First-principles data

## Sr2Pt3NiAl4 in C222, K substituting for Sr, substituted fraction x = 1/6
PBEsol results
N(E) within ~0.4 eV of E_F: 0.505 states/eV per atom

## CaY2ZrP4 in P2/m
PBEsol results
N(E) within ~0.4 eV of E_F: 0.177 states/eV per atom